Calculations on HfNb2Al (space group P4/mmm) with r²SCAN+SOC yield a formation energy of -0.1 eV per atom.
With mTASK, we obtain for TlInRuH6 (space group P312) an electron effective mass of 0.58 electron masses.
With GGA-PBEsol, we obtain for ordered In0.5Ga0.5P (space group P3m1) (-1.5% [1-100] uniaxial strain) a volume of 22 Å³ per atom.
Calculations on Pt4Pd3Au5 (space group Cm) with GGA-PBEsol yield a volume of 16 Å³ per atom.
With r²SCAN, we obtain for NaGeP (space group R3m) a formation energy of -0.4 eV per atom.
Calculations on Hf3TaC4 (space group I4/mmm) with PET-OMat-S (machine-learned potential) yield a bulk modulus of 252 GPa.
With GW (G₀W₀@PBEsol), we obtain for TiP2S6 (space group R3) a theoretical band gap of 2.6 eV.
Calculations on Nb2TaMo4 (space group R3m) with GGA-PBEsol yield a bulk modulus of 242 GPa.